Simulation summary

MoP [P-6m2], Mn migration by the interstitial mechanism by PBEsol on r2SCAN geometries → magnetic moment of Mn (in the lowest state) 0.54 μB
iridium silicide IrSi [Pnma], interstitial Mn by RPBE on r2SCAN geometries → magnetic moment of Mn 1.93 μB